CdCa5O6 (#12) by r²SCAN => electronic permittivity by r2SCAN 3.76